Computed values

Crystal; Space group; Method; Spectral position of the reflectivity minimum [nm]; dip reflectance [%]
Ca₂Zn₅Ge₃; Ibam; r2SCAN; 670; 51
Ba₄La₃YTe₈; R-3m; r2SCAN+rVV10; 630; 9
Pt9CuGa2; P4/mmm; r2SCAN; 740; 57
Ti₂W; P-3m1; r2SCAN; 480; 45
CaNi₄Ga₄; P4₂/nmc; r2SCAN; 430; 39
Ti₅NbRh₆; Immm; r2SCAN; 470; 51
hexagonal barium titanium selenide; -; r2SCAN+rVV10; 530; 26
MgAg₃Al₂; P4/mmm; r2SCAN; 520; 68
CaYPdGa; F-43m; r2SCAN; 630; 27
SrSc₄O₆; Cmcm; r2SCAN; 460; 3
Ta₄AuAlC₂; P-6m2; r2SCAN; 460; 42
Ba2Ag3ZnSn4; P-4m2; r2SCAN; 610; 41
La₄Zn₂Ga; R-3m; r2SCAN; 550; 57
Ti2NbIn; P4/mmm; r2SCAN; 720; 51
Fe₇Ga; I4/mmm; r2SCAN; 480; 50
Y₆SiSe₅; C2/m; r2SCAN; 620; 12